Simulation summary

We ran PBEsol + Boltzmann transport with a constant mean free path on ZrCuSiAs (space group #129) (r2SCAN-optimized geometry) (remark: the same calculation in r2SCAN missed its lab check; a component's sign depends on the scattering that is assumed; so anisotropic that a polycrystal's value can lie far from the mean) and found that its ordinary weak-field Hall coefficient at 295 K (negative if electron-like) (field along a) is -9.83 ×10⁻¹⁰ m³/C, its ordinary weak-field Hall coefficient at 295 K (negative if electron-like) (field along c) is -1.19 ×10⁻¹⁰ m³/C and its ordinary weak-field Hall coefficient at 295 K (negative if electron-like) (averaged over directions) is -6.95 ×10⁻¹⁰ m³/C.